First-principles data

pristine tungsten (100) surface, one impact of a neutral 25 eV He atom, 0° off-normal, 0 K slab, initial line of flight 1.63 Å from W in the top layer and 1.06 Å from W at z = 1.5 Å, depth z positive into the slab from the outermost host atom / r²SCAN molecular dynamics (remark: one trajectory, not a mean) / kinetic energy (KE) of the bombarding particle after 12.2 fs: 15.41 eV / kinetic energy (KE) of the bombarding particle after 14.7 fs: 15.51 eV / kinetic energy (KE) of the bombarding particle after 26.1 fs: 1.49 eV / kinetic energy (KE) of the bombarding particle after 56.6 fs: 10.54 eV / kinetic energy (KE) of the bombarding particle after 114 fs: 6.09 eV / kinetic energy (KE) of the bombarding particle after 215 fs: 2.46 eV